Within ωB97X-D3(BJ), gaseous MoCl5(NHtBu) (name: (tert-butylamido)pentachloromolybdenum) (remark: the neutral has a lower form) is found to have a minimum Mo–Cl distance between central atom and ligand of 2.270 Å, a largest Mo–Cl separation between centre and ligand of 2.358 Å, a distance between Mo and N of 1.886 Å, a narrowest Cl–Mo–Cl angle of 81 deg, a ∠(Cl–Mo–Cl)_max of 173 deg and a narrowest Cl–Mo–N angle of 77 deg.

hexafluoroacetylacetone (enol) adsorbed on amorphous Si3N4 with 4.3 NH2 and 4.3 NH per nm² (undissociated, 0.86 molecules/nm²) was studied in r²SCAN+rVV10 (remark: one small patch, and a learned potential made the glass; the surface is metastable, as it has a lower form; at best metastable, as a reacted form is lower in r2SCAN+rVV10), where its distortion energy of the surface on adsorption equals 0.04 eV, its energy cost of distorting the adsorbate from its free geometry to its adsorbed geometry equals 0.09 eV, its interaction energy of the deformed adsorbate and surface equals -0.92 eV and its nonlocal dispersion contribution to the adsorption energy equals -0.54 eV.